1. intermetallic AuCu5Sn6 (space group R-3, #148), (11-20)-oriented surface, 7.2 Å slab: HSE06 (remark: doubtful) density of states within about 0.2 eV of the Fermi level 0.533 states/eV per atom
2. intermetallic Fe4CoPd2Ni (space group P4mm, #99), (110)-oriented surface, 3.7 Å slab: r²SCAN density of states within about 0.2 eV of the Fermi level 0.738 states/eV per atom, spin polarisation near the Fermi level -65.73 %, largest spin moment on one atom 3.339 μB
3. Sc2Ni2In (space group P4/mbm): r²SCAN (remark: doubtful) density of states within about 0.2 eV of the Fermi level 0.696 states/eV per atom
4. Pt2ZnGe2 (space group P-3m1), (0001) surface, 10.3 Å film: r²SCAN density of states within about 0.2 eV of the Fermi level 0.207 states/eV per atom
5. RuIr5Ga4 (space group P4/mmm), (101) surface, 11.2 Å film: vdW-DF-cx density of states within about 0.2 eV of the Fermi level 0.620 states/eV per atom
6. TiNi2Al5, (100) film, about 8 Å thick (on the ordered crystal's own axes), with Ru for the outermost Al: GGA-PBEsol density of states within about 0.2 eV of the Fermi level 0.989 states/eV per atom
7. MnAsS4 (space group C2/m), sheet, 2 layers: r²SCAN+rVV10 density of states within about 0.2 eV of the Fermi level 0.163 states/eV per atom, spin polarisation near the Fermi level -4.59 %, largest spin moment on one atom 2.795 μB
8. intermetallic LaZn2GaAl, (100) slab, ~10 Å thick ({100} of the parent tetragonal lattice), outermost Al replaced by Pb: GGA-PBEsol density of states within about 0.2 eV of the Fermi level 0.504 states/eV per atom
9. titanium ruthenium silicide TiRu2Si, (110) slab, approx. thickness 15 Å, Sn instead of the outermost Si: GGA-PBEsol density of states within about 0.2 eV of the Fermi level 0.409 states/eV per atom
10. vanadium platinum nitride V3PtN (space group C2/m, #12), (100)-oriented surface, 4.4 Å slab: GGA-PBEsol density of states within about 0.2 eV of the Fermi level 0.975 states/eV per atom
11. IrCu3 (space group P4/nmm), (100) surface, 5.4 Å film: r²SCAN density of states within about 0.2 eV of the Fermi level 0.744 states/eV per atom
12. aluminum boride AlB2 (space group P6/mmm, #191): SCAN+rVV10 density of states within about 0.2 eV of the Fermi level 0.119 states/eV per atom
13. intermetallic Ir4Rh5 (space group I4/mmm, #139), (110)-oriented surface, 11.4 Å slab: HSE06 density of states within about 0.2 eV of the Fermi level 0.842 states/eV per atom
14. La2AsTe (space group P4/mmm): BLYP density of states within about 0.2 eV of the Fermi level 0.464 states/eV per atom, mean Fermi velocity 5.685 10⁵ m/s
15. LaRhAsF (space group P4/nmm), (101) surface, 10.9 Å film: MS-B86bl density of states within about 0.2 eV of the Fermi level 0.308 states/eV per atom
16. cobalt nickel selenide CoNi2Se4 (space group C2/m, #12), (001)-oriented surface, 15.9 Å slab: HSE06 density of states within about 0.2 eV of the Fermi level 0.477 states/eV per atom